* non-crystalline In-Zn oxide of metal composition In:Zn = 1:2, O atom (neighbours Zn at 1.96 Å (which has 4 O), Zn at 1.99 Å (4 O), In at 2.17 Å (6 O), In at 2.21 Å (5 O); 2.61 Å from the defect) at interstitial H (charge -1; as H on metal; nearest metals Zn at 1.8 Å, In at 2.0 Å, Zn at 2.8 Å, Zn at 3.0 Å and In at 3.0 Å): HSE06 ΔSCF on r²SCAN geometries (remark: not checked against measurements; a learned potential made the glass; usually not the lowest form at this charge; without the cell's charged background, about 0.2 eV higher per unit of positive charge) O 1s XPS binding energy shift vs. the mean over O atoms in the defect-free film -0.58 eV
* InP, phosphorus-phosphorus pair (P_{In}–P_{In}), charge -2, C1 symmetry, local vibrational mode: the 4th highest of 10 found about its light atoms: DFT-r2SCAN (remark: further local modes may be missing) fractional contribution to the mode kinetic energy from one P neighbor 2.22 Å from the defect's P 0.34, fractional contribution to the mode kinetic energy from one P neighbor 2.17 Å from the defect's P 0.20, fractional contribution to the mode's kinetic energy from the defect's other phosphorus atom 0.15, fraction of the mode's kinetic energy on one of the two P atoms of the defect 0.15, fractional contribution to the mode kinetic energy from one P neighbor 2.25 Å from the defect's P 0.11, fractional contribution to the mode kinetic energy from one P neighbor 2.23 Å from the defect's P 0.02
* amorphous SiO2 with 4.1 OH/nm², band of the bend of OH bonded to Si (mixed with the Si-O stretch of OH bonded to Si; motion of the slab's own bonds; the 3rd highest in wavenumber of 3 such; 3 modes per cell), 1.5 nm² per periodic cell: HSE06-D3(BJ) (remark: such values missed their lab check in r2SCAN+rVV10; one small patch, and a learned potential made the glass; less sure, as it couples to atoms that were held) harmonic band position averaged over modes with intensities as weights 859 cm^-1
* Zn/Sn co-substituted wurtzite AlN with cation-site fractions of 12.5% Zn and 12.5% Sn, fully relaxed, one Al36Zn6Sn6N48 SQS, lowest unconstrained polarization switching pathway found for 48 f.u.: r²SCAN+rVV10 cell volume per cation at the saddle point 22.59 Å^3, c/a ratio at the transition state 1.616, theoretical band gap (at the transition state) 1.65 eV
* gas-phase dissociative ionization e⁻ + TeMe(NiPr2) → Te(NiPr2)⁺ + CH3 + 2 e⁻: PBE0-D3(BJ)//ωB97X-D3(BJ) (remark: not checked against measurements; a ground state's spin is unsure) thermochemical threshold at 0 K 9.11 eV
* β-Si3N4(0001) surface terminated with 6.0 NH2 and 6.0 NH per nm², band of the C-N stretch of N bonded to C and Mo (mixed with the Mo-N stretch of N bonded to C and Mo; the higher in wavenumber of 2 such; one mode per cell) at the reacting site after the step N-H* + Mo(NtBu)2(NMe2)2 → N-Mo(NtBu)2(NMe2)* + HNMe2, 1.5 nm² per periodic cell: rev-vdW-DF2 (remark: such values missed their lab check in r2SCAN+rVV10; the product may have lower forms) harmonic vibrational frequency 1246 cm^-1
* 4H-SiC, scandium-vacancy pair (Sc_{Si}–v_{C}), on a hexagonal C lattice site and a quasi-cubic Si lattice site, total spin moment 0 μB in the -1 charge state and 1 μB in the -2 charge state: DFT-r2SCAN (remark: the spin is unsure; a lower electronic state was found; such barriers missed their lab check, and real ones can be far lower) classical electron capture barrier at charge -1 from the configuration coordinate diagram 0.01 eV, activation barrier for capture of an electron at charge -1, Marcus model 0.01 eV, Marcus hole-capture barrier, q = -2 1.88 eV
* C2H4/MgO(100) adsorption system with a bare substrate, coverage 0.71 × 10¹⁴ cm⁻², molecular state: ωB97M-V//r²SCAN+rVV10 adsorption energy (negative if bound) -0.32 eV
* F-terminated bixbyite In2O3(111) (3.4 F nm⁻²), ligand transfer F* + AlCl(CH3)2 → CH3* + AlFCl(CH3), which hands CH3 to a top In atom (originally bonded to 3 O and 3 F; already with 2 CH3 in place of as many F; already 2.7 Å from its original site), 1.78 nm² slab cell: r²SCAN+rVV10 (remark: this method missed its lab check on barriers; the barrier may be largely the molecule's release from another site; the reagent may bind far more strongly at the surface's O) intrinsic barrier from the adsorbed state 1.59 eV
* In-Ga-Zn oxide (amorphous, 10:1:1 metal atomic ratio), In atom (bonded to 5 O; 2.88 Å from the defect) at an O vacancy (charge +2; the missing O was bonded to 2 In and 1 Zn; nearest metals Zn at 2.2 Å, In at 2.3 Å, In at 2.9 Å, Ga at 3.0 Å and In at 3.6 Å): DFT-r2SCAN (remark: not checked against measurements; a learned potential made the glass; without the cell's charged background, about 0.2 eV higher per unit of positive charge; with the core hole its sign may differ) initial-state In 1s binding energy relative to the average for indium in the defect-free film 0.73 eV, initial-state contribution to the In 1s binding energy shift, referenced to the same atom with no defect present 0.35 eV
* dissociation step *CHC(O)CO → *CHCO + *CO on the (100) facet of Ir: rev-vdW-DF2 (remark: this method missed its lab check) ETS − EIS, with the adsorbed reactant as initial state 0.07 eV
* slab model of the tetragonal HfO2 (110) surface (P42/nmc, free-standing, 8 cation layers), bare slab, Miller indices for a 3.6 × 3.6 × 5.2 Å cell: one-shot HSE06 on r²SCAN+rVV10 orbitals and geometries (remark: not checked against measurements; it may have no barrier to the lower form; only metastable; the k-mesh can miss a band edge) higher of the two faces' vacuum levels minus the valence band edge energy 8.31 eV, IP (surface with the lower vacuum level) 8.23 eV, electron affinity χ on the side with the higher vacuum level 2.96 eV, E_vac − E_CBM on the side where the vacuum level is lower 2.89 eV
* Br/W(110) with 7.1 Br atoms nm⁻² adsorbed on the originally clean surface, removal of one surface atom as WBr4(g), 0.85 nm² slab cell: rev-vdW-DF2//r²SCAN+rVV10 (remark: not checked against measurements; an upper bound) E_removal (easiest site found, any ligands from the surface) 9.39 eV
* ZrHfO4 in Pc, zinc substitutional on hafnium (Zn_{Hf}), polar orthorhombic phase, Hf and Zr in alternate (001) planes, charge -1, spin 1/2, about C1 symmetry, nucleus: Hf with 7 O at 2.03 to 2.27 Å, 4.69 Å from the atom with the most spin: DFT-HSE06 (remark: this charge is never the stable one) Voronoi spin population of the atom 0.001 electrons
* CH3 loss from SiH(CH3)3* to give SiH(CH3)2* and CH3* on Ru(0001) with a pre-existing adlayer of 5.9 CH3 per nm², slab cell with a surface area of 1.02 nm²: harmonic transition-state theory on RPBE//rev-vdW-DF2 (remark: an adsorbed state may be short-lived; only an estimate, as no saddle converged; may be too fast, as any rise to the separated fragments isn't counted; the reactant is unbound in this method, so this means little) log10 of the forward rate constant in s⁻¹ at 200 °C -3.3, log10 of the forward rate constant in s⁻¹ at 300 °C -0.9, log10 of the forward rate constant in s⁻¹ at 400 °C 0.9
* attack of OH⁻, accompanied by N(CH3)4⁺, that cleaves the Si–Ge bond of Si(GeH3)2(OH)-GeH3 (a molecular model of SiGe) in water, 3 additional explicit water molecules, 1 M preassociated etchant, associative pathway: ωB97M-V/SMD//B3LYP-D4 (remark: this method missed its lab check; ωB97M-V's barriers for Ge and SiGe are far above those from measured etch rates) gas-phase electronic contribution to ΔG‡ at 25 °C 14.6 kJ mol⁻¹, continuum solvation correction ΔΔG_solv to the free-energy barrier at 25 °C 39.4 kJ mol⁻¹, zero-point correction to the Gibbs free energy barrier at 25 °C -3.0 kJ mol⁻¹, ΔH‡_thermal (25 °C, excl. ZPE) -4.9 kJ mol⁻¹, -TΔS term in the Gibbs free energy barrier at 25 °C 10.0 kJ mol⁻¹
* CoCp2 adsorbed on Co(0001): RPBE//rev-vdW-DF2 (remark: the same calculation in rev-vdW-DF2 missed its lab check) adsorption energy E_ads (negative = bound) -0.11 eV
* non-crystalline In-Zn oxide of metal composition In:Zn = 1:5, Zn atom (bonded to 4 O; 3.70 Å from the defect) at interstitial H (charge -1; as a hydroxyl; nearest metals Zn at 2.5 Å, Zn at 2.5 Å, Zn at 2.6 Å, Zn at 2.7 Å and In at 2.9 Å): LAK on r²SCAN geometries (remark: such values missed their lab check; a learned potential made the glass; it may ionize in a larger cell; metals trap two of the electrons, and in HSE06 such forms are almost never as stable as charge +1; includes a lasting rearrangement of the glass) C_Q (e²qQ/h) of ⁶⁷Zn -23.5 MHz
* non-crystalline In-Zn oxide of metal composition In:Zn = 5:1, O atom (neighbours Zn at 2.06 Å (which has 5 O), In at 2.15 Å (5 O), In at 2.24 Å (6 O), In at 2.40 Å (5 O); 3.84 Å from the defect) at an O vacancy (charge 0; the missing O was bonded to 4 In; nearest metals In at 1.8 Å, In at 2.0 Å, In at 2.8 Å, In at 2.8 Å and In at 3.7 Å): LAK with a full core hole on r²SCAN geometries (remark: such values missed their lab check; a learned potential made the glass; the structure isn't a minimum in HSE06; it may ionize in a larger cell; includes a lasting rearrangement of the glass) O K-edge onset energy relative to that of the same atom in the defect-free cell -0.07 eV, change in oxygen K-edge X-ray absorption centroid energy from that of the same atom without the defect 0.27 eV
* Al(CH3)3* on N(CH3)2-precovered Mo(110), 4.5 N(CH3)2 nm⁻², slab cell with a surface area of 1.12 nm²: rev-vdW-DF2 (remark: this method missed its lab check on clean surfaces) adsorption energy E_ads (negative = bound) -0.45 eV
* homogeneous gas reaction in which SiF4 and BBr3 swap ligands to yield SiBrF3 and BBr2F: ωB97M-V//ωB97X-D3(BJ) (remark: not checked against measurements) enthalpy change of the reaction at 298 K -9.0 kJ mol⁻¹, reaction Gibbs energy ΔrG at 100 °C and 1 bar -17.4 kJ mol⁻¹, reaction Gibbs energy ΔrG at 200 °C and 1 bar -19.7 kJ mol⁻¹, reaction Gibbs energy ΔrG at 300 °C and 1 bar -22.0 kJ mol⁻¹, reaction Gibbs energy ΔrG at 400 °C and 1 bar -24.3 kJ mol⁻¹
* wurtzite GaN in P63mc, Be on Ga's site next to P on N's site, charge -1, atom: Be with 3 N at 1.78 to 1.79 Å and 1 P at 2.08 Å, part of the defect: PBEsol ΔSCF on r²SCAN geometries (remark: such values missed their lab check, which had only other elements) Be 1s core-level binding energy shift relative to substitutional Be on the Ga site in charge state -1 -0.52 eV
* GaAs, selenium-silicon pair (Se_{As}–Si_{As}), charge 0, atom: Ga with 1 Si at 2.37 Å, 2 As at 2.45 Å and 1 Se at 2.60 Å, 2.4 Å from the defect: DFT-r2SCAN ground-state Bader charge of Ga 0.51 e, Δq_Bader(Ga) relative to the pristine bulk -0.16 e
* non-crystalline In-Ga oxide of metal composition In:Ga = 3:1, O atom (neighbours In at 2.05 Å (which has 4 O), In at 2.12 Å (6 O), In at 2.15 Å (6 O); 2.65 Å from the defect) at interstitial H (charge -1; as H on metal; nearest metals In at 2.0 Å, In at 2.1 Å, In at 2.1 Å, In at 2.4 Å and In at 4.0 Å): HSE06 on r²SCAN geometries (remark: such values missed their lab check; a learned potential made the glass; usually not the lowest form at this charge) C_Q (e²qQ/h) of ¹⁷O -1.61 MHz, quadrupolar asymmetry parameter ηQ 0.59
* Rh(111) (clean surface), ordered monolayer of the phosphonic acid C4H11O3P (R-PO(OH)2 → RPO3H* + ½ H2, R = butyl), molecules packed at 4.6 per nm², 2 to a cell: rev-vdW-DF2 (remark: this kind of calculation missed its lab check) d_SAM (top uncoated-surface atom to top adsorbate atom, excl. H) 7.6 Å
* aqueous conversion of [Ru(NH3)3(H2O)4]⁴⁺ (capped trigonal prismatic, singlet) to [Ru(NH3)3(H2O)3]⁴⁺ (octahedral, triplet), balanced with H2O(l): ωB97M-V/SMD//B3LYP-D4 with no outer waters (remark: not checked against measurements) ΔG°(25 °C) -20.1 kJ mol⁻¹
* C substituting for O near the a-Al2O3/a-InGaZn4O7 interface, 0.3 Å deep in a-Al2O3, measured from interface 1: HISS (remark: one site in one model; includes a wider rearrangement of the stack; its depth differs with its charge; the same calculation in HSE06 missed its lab check) (+6/+4) charge transition level above the VBM of amorphous InGaZn4O7 2.39 eV
* As vacancy near the As-terminated GaAs(001)/Al2O3 interface, 3.6 Å into the GaAs from interface 1, the upper As-terminated (001) face of GaAs against Al2O3, at a site bonded to 4 Ga, Fermi level at the VBM of GaAs, against grey As: DFT-r2SCAN (remark: one site in one model; the defect moves or rebonds away from this site; not checked against measurements) defect formation energy E_f for q = 0 3.14 eV
* otherwise clean Si0.5Ge0.5(001)-(2×1) strained to the Si lattice constant (−2.0%), reaction GeH3* → GeH2* + H* (decomposition of an adsorbed fragment; the group's H moves to a surface Si atom that is three or more bonds from its site, and its Ge atom bonds to a surface Ge atom that is two bonds from its site) at the two atoms of one dimer (Si-GeH3 and Si-H), in-plane supercell area 2.36 nm²: r²SCAN+rVV10 (remark: a state with two lone dangling bonds may have a lower, spin-polarized form; one random arrangement of the alloy; the reference surface relaxed to a lower form) ZPE correction to the reaction energy 0.01 eV
* NiSi2 in Fm-3m, yttrium substitutional on nickel (Y_{Ni}), Δμi ≤ 0 and vacancy E_f ≥ 0 as the only bounds on the rich limits, no limits from other compounds: RPBE on r²SCAN geometries (remark: not checked against measurements) Y impurity formation energy in the Ni-rich limit, referenced to bulk Y 4.13 eV, Y impurity formation energy in the Si-rich limit, referenced to bulk Y 3.19 eV
* cubic Y2O3, nickel substitutional on yttrium (Ni_{Y}), charge -2, spin 1/2, on the Y site with 6 O at a mean 2.28 Å, about C1 symmetry, nucleus: O with 1 Ni at 2.06 Å and 3 Y at 2.22 to 2.29 Å, 2.06 Å from the atom with the most spin: r²SCAN on HSE06 geometries (remark: in a test radical the isotropic part was over 25% off the all-electron value) ¹⁷O Fermi contact term -25.8 MHz, A_dip(¹⁷O) (A∥ = A_iso + 2A_dip) -5.83 MHz
* m-ZrO2, nitrogen substitutional on oxygen (N_{O}), O site with Zr coordination number 4 and average bond distance 2.21 Å, supercell moment 1 μB for charge 0, 0 μB for charge -1, metastable atomic arrangement for charge 0: DFT-HSE06 (remark: one charge is never the lowest (negative U)) (0/−) thermodynamic transition level above the valence band edge 1.44 eV, (0/−) thermodynamic transition level below the conduction band edge 3.85 eV